DFT results

CuNaSc2O4 (R-3m, #166), 1 + 1 superlattice by r2SCAN -> formation energy -2.74 eV/atom
Al2B2As3P (Pm) by HSE06 -> highest zone-centre vibration of the computed cell 658.3 cm⁻¹, energy of mixing from AlBP2 and AlBAs2 in the Pmn21 structure 29.87 meV/atom
A15 PdV3 by HSE06 -> lowest optical phonon at the zone centre (negative if imaginary) 83.99 cm⁻¹
Pt3Au2 (P-3m1) by WC -> volume 16.0 Å³/atom